beta-gallium oxide, magnesium-germanium pair (Mg$_{Ga}$–Ge$_{Ga}$), charge +1, spin 1/2, on the Ga site with 4 O at a mean 1.84 Å and the Ga site with 6 O at a mean 2.00 Å, about C1 symmetry, nucleus: Ga with 4 O at 1.82 to 1.90 Å, 1.9 Å from the atom with the most spin, the lower in isotropic coupling's size of 2 such by DD-PBE0 on HSE06 geometries → ⁶⁹Ga quadrupolar coupling constant C$_{Q}$ 31.1 MHz, ∫(ρ↑ − ρ↓) dV over the atom's Voronoi cell -0.005 electrons
wurtzite GaN (P63mc), Fe on Ga's site next to O on N's site, charge +1, spin 5/2, about Cs symmetry, nucleus: Ga with 4 N at 1.94 to 1.95 Å, 3.2 Å from the atom with the most spin, mean of 2 alike by r2SCAN on HSE06 geometries → ⁶⁹Ga quadrupolar coupling constant C$_{Q}$ -4.30 MHz, ∫(ρ↑ − ρ↓) dV over the atom's Voronoi cell 0.012 electrons